DFT results

formula & space group & system & method & remark & result \\
\hline
W$_3$Cu$_2$Al$_4$ & C2/m, monoclinic & - & SG4 & - & D(E) averaged from about 0.4 eV below to about 0.4 eV above E$_F$ 0.611 states/eV per atom \\
SrLa$_3$Zn$_2$ & P4/mmm, tetragonal & Al$_{Zn}$, 1 in every 8 substituted & r2SCAN & - & D(E) averaged from about 0.4 eV below to about 0.4 eV above E$_F$ 1.059 states/eV per atom \\
VPt$_3$Se$_5$Te$_3$ & P3m1, trigonal & Bi$_{Pt}$ (site 3 of 3), 1 in every 9 substituted & r2SCAN & - & D(E) averaged from about 0.4 eV below to about 0.4 eV above E$_F$ 0.392 states/eV per atom; spin polarization P close to the Fermi level 40.79 %; total magnetic moment per cell 4.941 μB; highest spin magnetic moment among all atomic sites 1.922 μB \\
Mg6In2N & Fm-3m & - & r2SCAN+D3(BJ)-ATM & - & D(E) averaged from about 0.4 eV below to about 0.4 eV above E$_F$ 0.383 states/eV per atom \\
ordered Hf$_{0.5}$Ti$_{0.5}$Ag$_5$ & I4/mmm, tetragonal & - & mBEEF & - & D(E) averaged from about 0.4 eV below to about 0.4 eV above E$_F$ 0.553 states/eV per atom; mixing energy relative to HfAg$_5$ and TiAg$_5$ in the P4/mmm structure -1.493 meV/atom \\
La9In3N2 & P-3m1 & O substituting for N, 1 in 4 & PBEsol & - & D(E) averaged from about 0.4 eV below to about 0.4 eV above E$_F$ 0.921 states/eV per atom \\
CsMnAs & P4/nmm, tetragonal & Al$_{Mn}$, 1 in every 8 substituted & r2SCAN & doubtful: the cell's symmetry or starting geometry may have kept it from a lower structure & D(E) averaged from about 0.4 eV below to about 0.4 eV above E$_F$ 0.203 states/eV per atom; spin polarization P close to the Fermi level -0.46 %; total magnetic moment per cell 3.937 μB \\
Zr6Ru5Pd & C2/m & Hf substituting for Zr (14-fold site), 1 in 12 & r2SCAN & - & D(E) averaged from about 0.4 eV below to about 0.4 eV above E$_F$ 0.530 states/eV per atom \\
W$_2$AgCuAl$_8$ & P312, trigonal & - & vdW-DF2 & - & D(E) averaged from about 0.4 eV below to about 0.4 eV above E$_F$ 0.502 states/eV per atom \\
YScRhPd & Imm2 & - & BEEF-vdW & - & D(E) averaged from about 0.4 eV below to about 0.4 eV above E$_F$ 0.617 states/eV per atom; mixing energy relative to Sc$_2$RhPd and Y$_2$RhPd in the Fm-3m structure 30.48 meV/atom \\
MnFeGe & P-62m, hexagonal & - & HSE06 & - & D(E) averaged from about 0.4 eV below to about 0.4 eV above E$_F$ 0.282 states/eV per atom; spin polarization P close to the Fermi level -30.92 %; highest spin magnetic moment among all atomic sites 3.620 μB \\
Cr$_4$AgZnS$_8$ & I-4m2, tetragonal & Ag$_{Cr}^{0}$, 28 atoms/cell & vdW-DF-C09 & - & D(E) averaged from about 0.4 eV below to about 0.4 eV above E$_F$ 0.421 states/eV per atom; spin polarization P close to the Fermi level 58.20 %; total magnetic moment per cell 17.5 μB; highest spin magnetic moment among all atomic sites 2.681 μB \\